Simulation summary

Within the Boltzmann equation for a metal (r²SCAN, scaled by Ziman's formula, with PBEsol's spin-orbit correction), Th2CH2 [P-3m1] (spin-orbit: if heavy) is found to have a r2SCAN Ziman electron-phonon resistivity at 77 K, SOC-corrected where applicable of 2.31 μΩ-cm. Within HSE06 hybrid DFT, iridium monoboride (IrB) [F-43m] (remark: without spin-orbit coupling) is found to have a computed E_gap of 0.42 eV. La4NdRu4As2P2O6 [I4/mmm] was studied in r2SCAN meta-GGA, where its ΔH_f equals -2.35 eV atom⁻¹. Within r2SCAN meta-GGA, Ag4MgCdGe2Te8 [P-4] (temperature: 300) is found to have a r2SCAN BTE lattice thermal conductivity along c at 300 K of 0.91 W m-1 K-1. Within r²SCAN+rVV10, AgBi4Te2 [P-3m1] is found to have a bulk modulus of 37 GPa. Within HSE06 hybrid DFT, SnGeO4 [Cmmm] is found to have a computed E_gap of 2.97 eV. Sb2TeO8 [P21/c] was studied in r²SCAN+rVV10, where its density equals 6.64 g/cm^3, its energy above the convex hull of competing phases equals 3 meV per atom and its crystal binding energy relative to isolated atoms equals 4.12 eV atom⁻¹. Within r2SCAN meta-GGA, the (211) surface of CaIn4Sn4 [I4/mmm] is found to have a surface energy γ of 0.35 J/m2. Ta7MnFe8Sb8 [F-43m] was studied in r2SCAN meta-GGA, where its total magnetic moment per atom equals 0.00 μB per atom. YBiO3 [R3c] was studied in HSE06 hybrid DFT, where its total magnetic moment per atom equals 0.00 μB per atom. Within r²SCAN's bands fitted to HSE06's (with spin-orbit coupling), Ca3Zn3Sb4 [I-43d] (temperature: 300, bands: hse06, carriers: electrons, doping: 19) is found to have an E_g of the adopted band structure in HSE06 with spin-orbit interaction of 0.79 eV. Within TASK, Mg3MoO6 [R-3] is found to have a computed TASK band gap indirectness (E_dir − E_g) of 0.11 eV.